Simulation summary

| crystal | space group | system | functional | electronic density of states near the Fermi level (within about 0.4 eV) [states/eV per atom] |
|---|---|---|---|---|
| Ba2Mg4Au2ZnCd | P4mm | 1 + 1 superlattice | SCAN | 0.612 |
| Nb2Ir2SiGe | P-6m2 | - | r²SCAN+SOC | 0.315 |